HSE06 on r²SCAN geometries run on amorphous In-Ga-Zn oxide (In:Ga:Zn = 10:1:1), O atom (bonded to 4 In; 3.48 Å from the defect) at an O vacancy holding one H (charge +1; as H on metal; the missing O was bonded to 2 In and 1 Ga; nearest metals In at 1.8 Å, In at 2.2 Å, Ga at 2.8 Å, In at 3.2 Å and In at 3.6 Å) (remark: such values missed their lab check; a learned potential made the glass; the sign means little, as η is near 1) finished: ¹⁷O quadrupolar coupling constant C_Q = -0.91 MHz